With HSE06 on r2SCAN geometries, we obtain for an O atom (bonded to 2 In and 1 Zn; 4.00 Å from the defect) at an O vacancy holding two H (charge +2; as one H on metal and a hydroxyl; the missing O was bonded to 4 In; nearest metals In at 2.3 Å, In at 2.3 Å, In at 2.3 Å, In at 2.6 Å and Ga at 3.6 Å) in low-density amorphous InGaZnO4 (5.53 g/cm³) (remark: such values missed their lab check; a learned potential made the glass) a ¹⁷O NMR quadrupolar coupling parameter C_Q of 5.50 MHz.